Computed values

At the DFT-PBEsol level, BaSc2HfO6 (P4/mmm) shows an average electron effective mass of 0.58 m0.
According to optPBE-vdW, an isolated sheet of ordered Hf0.8Zr0.2Se2 (+3% biaxial strain in its plane) (remark: doubtful) has an average electron effective mass of 0.45 m0.
According to DFT-PBEsol, Na3Ba3As2Bi (P-62m) (at 4.5 GPa) has an average electron effective mass of 0.20 m0.
According to HLE17, Be3HgS4 (beryllium mercury sulfide) (P-43m) (on the lattice of Be3HgSe4) has an average electron effective mass of 0.27 m0.
At the DFT-r2SCAN level, ZnAl3AsTe4 (P1) (remark: doubtful) shows an average electron effective mass of 0.37 m0.
At the AM05 level, α-quartz GeO2 (-2% uniaxial strain along [0001]) shows an average electron effective mass of 0.43 m0.
According to DFT-PBEsol, Sn3As4 (tin arsenide) (P-43m) has an average electron effective mass of 0.16 m0.
At the DFT-HSE06 level, CsBrCl2 (P63/mmc) (+1% biaxial strain in the (0001) plane) shows an average electron effective mass of 1.40 m0.
According to DFT-r2SCAN, BaLi4P2 (barium lithium phosphide) (R-3m) has an average electron effective mass of 0.46 m0.
According to DFT-PBEsol, Na3AsS4 (Pmn21) has an average electron effective mass of 0.59 m0.
At the GLLB-SC level, CsO2Cl (Cmcm) (-3% biaxial strain in the (100) plane) (remark: doubtful: the differences between the cells may be largely numerical noise or rounding) shows an average electron effective mass of 0.97 m0.
At the DFT-PBEsol level, CaTiNb2O8 (calcium titanium niobium oxide) (I-4m2) shows an average electron effective mass of 1.08 m0.
According to mBEEF, Sr2NiPtO6 (strontium nickel platinum oxide) (P-3m1) has an average electron effective mass of 1.42 m0.
According to rVV10, C9H9ClO3 (P21) (at 0.5 GPa) (remark: doubtful) has an average electron effective mass of 6.01 m0.
At the DFT-HSE06 level, ilmenite ZnSnO3 (at 10 GPa) shows an average electron effective mass of 0.25 m0.
At the DFT-r2SCAN level, ordered Sn0.5Ge0.5Se (Pmn21) (+1% uniaxial strain along [100]) (remark: doubtful) shows an average electron effective mass of 0.31 m0.
At the EV93 level, CS2 (Pbcn) (at 2 GPa) (remark: doubtful) shows an average electron effective mass of 1.24 m0.
In the lab, unstrained SiC (4H, P63mc) shows an electron mass of 0.36 m_e (conductivity). At the GFN1-xTB (tight binding) level, 4H-SiC (+1.2% shear strain between [1-100] and [0001]) (remark: doubtful) shows an average electron effective mass of 0.54 m0.
According to TASK, Ba4Au2AsP (P2/m) (remark: doubtful) has an average electron effective mass of 0.37 m0.
At the HLE17 level, Hf2PtS6 (hafnium platinum sulfide) (C2/m) (at 6 GPa) (remark: doubtful) shows an average electron effective mass of 1.21 m0.
According to WC, PbZn2O3 (lead zinc oxide) (Immm) has an average electron effective mass of 0.93 m0.
At the DFT-r2SCAN level, wurtzite BeO shows an average electron effective mass of 0.58 m0.
According to DFT-r2SCAN, Li2CdTe2 (lithium cadmium telluride) (P21/m) (at 1.5 GPa) has an average electron effective mass of 0.33 m0.
At the DFT-r2SCAN level, In2Sc3Ga2N7 (indium scandium gallium nitride) (I4mm) shows an average electron effective mass of 0.32 m0.